DFT results

r²SCAN molecular dynamics gives the recoil ejection of GeH2 from the surface of Si0.5Ge0.5(100)-(2×1), with one H on each dimer atom, then modified (added HCl: 3.3 per nm²) (kick along the outward normal to the group GeH2 as a whole, which has 2 Ge-Ge bonds to the surface and whose Ge lies 3.37 Å below the highest atom, 1.22 nm² cell at 0 K) (remark: not checked against measurements) an estimated asymptotic outward kinetic energy of GeH2 for an initial recoil energy of 5.147 eV of 0.34 eV, an estimated asymptotic outward kinetic energy of GeH2 for an initial recoil energy of 5.499 eV of 0.43 eV and an estimated asymptotic outward kinetic energy of GeH2 for an initial recoil energy of 6.267 eV of 1.16 eV.